atomic chlorine adsorbed on molybdenum (110) with oxygen preadsorbed at 10.7 atoms/nm², in-plane cell area 1.12 nm² / rev-vdW-DF2 (remark: the layer has a lower arrangement that the search missed) / shortest bond from adsorbate Cl to surface Mo: 2.53 Å